{"formula": "Cd₄Se₂STe", "sg": "Pmm2, orthorhombic", "xc": "GLLB-SC", "electron effective mass [electron masses]": 0.10}
{"formula": "Ba₂TiZrO₆", "sg": "P4/mmm, tetragonal", "xc": "PBEsol", "remark": "doubtful", "electron effective mass [electron masses]": 0.67}
{"formula": "Ge₂HfSi₃N₈", "sg": "Pm, monoclinic", "xc": "PBE", "electron effective mass [electron masses]": 0.39}
{"formula": "HfSSe", "sg": "P3m1, trigonal", "case": "2D sheet, 3-layer", "xc": "r²SCAN", "electron effective mass [electron masses]": 0.41}
{"formula": "KNaH₂S₂", "sg": "Pm, monoclinic", "xc": "PBE", "electron effective mass [electron masses]": 0.39}
{"formula": "Hf₃TiSi₂C₆", "sg": "P31m, trigonal", "xc": "AM05", "electron effective mass [electron masses]": 0.35}
{"formula": "Ga4SSe3", "sg": "Cm", "xc": "GLLB-SC", "electron effective mass [electron masses]": 0.19}
{"formula": "Ag₃ClF₂", "sg": "I4/mmm, tetragonal", "xc": "SCAN", "electron effective mass [electron masses]": 0.41}